Calculated properties

[GGA-PBEsol] La2In3Sn [Cm, #8]: density of electronic states g(E) within roughly 0.2 eV on either side of the Fermi level = 0.633 states/eV per atom, shear modulus (VRH average) = 33.08 GPa, aggregate Young's modulus Y (VRH) = 83.85 GPa, free-carrier plasma energy averaged over all directions = 2.625 eV, directionally averaged resistivity–mean free path product = 29.68 10⁻¹⁶ Ω m², polycrystalline Poisson's ratio ν (Hill average) = 0.267
[optB86b-vdW] Ni4CuAl3 [P4/mmm, #123]: density of electronic states g(E) within roughly 0.2 eV on either side of the Fermi level = 0.468 states/eV per atom
[r2SCAN meta-GGA] YRh [Pm-3m], on the lattice of ScRh: density of electronic states g(E) within roughly 0.2 eV on either side of the Fermi level = 0.449 states/eV per atom, average Fermi velocity = 5.423 10⁵ m/s
[GGA-PBEsol] AuCuAl [P3m1, #156]: density of electronic states g(E) within roughly 0.2 eV on either side of the Fermi level = 0.249 states/eV per atom, average Fermi velocity = 10.16 10⁵ m/s, free-carrier plasma energy averaged over all directions = 7.435 eV, unscreened plasma energy in the basal plane = 7.815 eV, intraband plasma energy for polarisation parallel to the c axis = 6.611 eV, directionally averaged resistivity–mean free path product = 9.927 10⁻¹⁶ Ω m²
[GGA-PBEsol] ZrMo2SiC4 [P3m1], -1% biaxial strain in the (10-10) plane: density of electronic states g(E) within roughly 0.2 eV on either side of the Fermi level = 0.338 states/eV per atom, ΔE vs. the undeformed cell = 2.090 meV per atom, mean in-plane stress σ∥ (positive = tensile) = -2.737 GPa
[GGA-PBEsol] Heusler TiPd2Sn: density of electronic states g(E) within roughly 0.2 eV on either side of the Fermi level = 0.620 states/eV per atom, average Fermi velocity = 3.391 10⁵ m/s, free-carrier plasma energy averaged over all directions = 3.606 eV, directionally averaged resistivity–mean free path product = 14.33 10⁻¹⁶ Ω m²
[GGA-PBEsol] Zr2CO [R-3m, #166], -0.5% uniaxial strain along [0001]: density of electronic states g(E) within roughly 0.2 eV on either side of the Fermi level = 0.295 states/eV per atom, average Fermi velocity = 6.929 10⁵ m/s, free-carrier plasma energy averaged over all directions = 6.067 eV, unscreened plasma energy in the basal plane = 6.839 eV, intraband plasma energy for polarisation parallel to the c axis = 4.109 eV, directionally averaged resistivity–mean free path product = 11.04 10⁻¹⁶ Ω m²
[AM05] C49 hafnium disilicide, at 8 GPa: density of electronic states g(E) within roughly 0.2 eV on either side of the Fermi level = 0.201 states/eV per atom
[DFT-LDA] NbIr [P4/mmm], -1.5% uniaxial strain along [100], other dimensions held: density of electronic states g(E) within roughly 0.2 eV on either side of the Fermi level = 0.792 states/eV per atom, average Fermi velocity = 6.420 10⁵ m/s, ΔE vs. the undeformed cell = 5.569 meV per atom, longitudinal stress in uniaxial tension (+) or compression (−) = -7.945 GPa
[r2SCAN meta-GGA] LaRhNiP2 [I-4m2, #119]: density of electronic states g(E) within roughly 0.2 eV on either side of the Fermi level = 0.731 states/eV per atom, free-carrier plasma energy averaged over all directions = 3.895 eV, unscreened plasma energy in the basal plane = 3.210 eV, intraband plasma energy for polarisation parallel to the c axis = 4.992 eV, directionally averaged resistivity–mean free path product = 13.58 10⁻¹⁶ Ω m², basal-plane resistivity scaling figure of merit (ρ0λ) = 16.80 10⁻¹⁶ Ω m²
[r2SCAN+SOC] Ti3Mo [P4/nmm, #129] (remark: doubtful): density of electronic states g(E) within roughly 0.2 eV on either side of the Fermi level = 1.726 states/eV per atom
[DFT-LDA] NbMoCN [R3m, #160], at 10 GPa: density of electronic states g(E) within roughly 0.2 eV on either side of the Fermi level = 0.438 states/eV per atom, average Fermi velocity = 5.100 10⁵ m/s